Simulation summary

Q: What does PBEsol give for the neutral point defect V_O in La2Sc2In2O (I4/mmm) (supercell of 35 atoms)?
A: The density of states within about 0.4 eV of the Fermi level is 0.788 states/eV per atom.

Q: What does r²SCAN give for Ni2BiSbP2 (P21)?
A: The density of states within about 0.4 eV of the Fermi level is 0.366 states/eV per atom.

Q: What does HISS give for a neutral Cu vacancy (6-fold site) in Cu2ZnO4 (R3m) (28-atom cell)?
A: The density of states within about 0.4 eV of the Fermi level is 0.178 states/eV per atom.

Q: What does r2SCAN+SOC give for ZrCu4Al (F-43m)?
A: The density of states within about 0.4 eV of the Fermi level is 0.536 states/eV per atom.

Q: What does LDA give for VPtGa (I4mm)?
A: The density of states within about 0.4 eV of the Fermi level is 0.794 states/eV per atom.

Q: What does PBEsol give for the point defect Sn_Ge (next to 6 Cu and 3 Rh) in CuRhGe (P-62m) (1 of 9 replaced)?
A: The density of states within about 0.4 eV of the Fermi level is 0.320 states/eV per atom.

Task: estimate the LDA result for the point defect Al_Ni in HfNi2Si2 (I4/mmm) (1 of 10 replaced).
Answer: density of states within about 0.4 eV of the Fermi level 0.437 states/eV per atom

Task: estimate the r²SCAN result for NbMo5PtAg (Pmm2).
Answer: density of states within about 0.4 eV of the Fermi level 0.964 states/eV per atom

Task: estimate the r²SCAN result for the point defect Sn_Si (site 3 of 3) in Y2Ir3PtSi4 (C222) (1 of 12 replaced).
Answer: density of states within about 0.4 eV of the Fermi level 0.415 states/eV per atom

Q: What does r2SCAN+SOC give for the point defect Zr_Hf in Hf2V2C3 (C2/m) (1 of 10 replaced)?
A: The density of states within about 0.4 eV of the Fermi level is 0.393 states/eV per atom.

Task: estimate the PBEsol+D3(BJ)-ATM result for HfTi3Ir2Al16 (I4mm).
Answer: density of states within about 0.4 eV of the Fermi level 0.438 states/eV per atom and energy of mixing from Hf2IrAl8 and Ti2IrAl8 in the P4/mmm structure 2.213 meV/atom

Q: What does OFR2 give for the point defect Ga_Sn (9-fold site) in Ca3Ni2Sn4 (C2/m) (1 of 16 replaced)?
A: The density of states within about 0.4 eV of the Fermi level is 0.517 states/eV per atom.